lithium indium hydride (LiInH4) [I-4, no. 82]
functional: DFT-r2SCAN
crystallographic density Dx: 2.00 g cm⁻³
formation energy with respect to competing phases: 135 meV/atom
cohesive energy: 2.24 eV per atom

intermetallic Pd2InBi [P4/mmm, no. 123]
functional: DFT-r2SCAN
calculated band-gap energy: 0.0 eV